{"formula": "cubic Y2O3", "sg": "Ia-3", "case": "interstitial H next to interstitial O, charge 0, spin 1/2, about C1 symmetry, nucleus: Y with 6 O at 2.25 to 2.30 Å, 4.18 Å from the atom with the most spin", "xc": "PBEsol on HSE06 geometries", "remark": "this charge is never the stable one", "spin density integrated over the atom's Voronoi cell [electrons]": 0.006}
{"formula": "Al8Mo3", "sg": "C2/m, No. 12", "case": "complex formed by an interstitial O atom and an Al vacancy defect (O(i)–Vac(Al)), vacant Al 4i site, closest neighbor Mo (2.55 Å), cell angle β = 101°", "xc": "PBEsol + defect scattering theory", "remark": "not checked against measurements; only the initial slope, as a whole at.% may add far less; may not be converged with the cell's size", "direction-averaged residual resistivity per atomic percent in the dilute limit [μΩ cm per at.%]": 3740}
{"formula": "hydroxylated monoclinic HfO2(001), with 7.6 bridging OH per nm²", "case": "surface O atom (bonded to 2 Hf, and to Mo of the adsorbate; 0.1 Å below the adsorbate-free surface's top heavy atom) beside intact adsorbed MoF6, coverage 0.95 per nm²", "xc": "PBEsol ΔSCF on r2SCAN+rVV10 geometries", "remark": "its lab check passed, but had no case like this; at best metastable, as a reacted form is lower", "O 1s binding energy (referenced to the vacuum level of the adsorbate-free surface, calibrated to one measured line) [eV]": 536.35, "O 1s binding energy shift relative to the substrate peak [eV]": 0.94}
{"formula": "GaAs(110), with one OH on each top Ga and one H on each top As", "case": "reaction O-H* + SiH3(NiPr2) → O-SiH3* + HNiPr2 (first ligand exchange), 1.35 nm² cell", "xc": "r2SCAN+rVV10", "Si-O internuclear distance across the new bond in the optimized product structure [angstrom]": 1.62}